First-principles data

DFT-HSE06 gives H2LiO3PS in Cm a calculated bandgap of 5.88 eV. TM gives MgPd2Zn in Cmmm a calculated bandgap of 0.00 eV.